Simulation summary

## O vacancy near the monoclinic-HfO2(001)/amorphous-SiO2 interface, 0.5 Å into the monoclinic HfO2 from interface 2, at a site bonded to 2 Hf + 1 Si
HSE results
remark: one site in one model; one charge is only metastable; this method missed its lab check; includes rebonding
optical charge-transition level (-2 → -1) above E_V of m-HfO2: 4.74 eV
energy gained by relaxing the defect in charge state -1 from the geometry of charge state -2: 1.00 eV
offset ΔQ of the potential energy minima in the configuration coordinate diagram, -1/-2: 4.1 amu^½ Å